crystal & space group & theory & K0 [GPa] \\
\hline
chalcopyrite magnesium silicon arsenide & I-42d & r2SCAN & 66 \\
mercury gallium chloride Hg2GaCl5 & P2/c & r²SCAN+rVV10 & 13 \\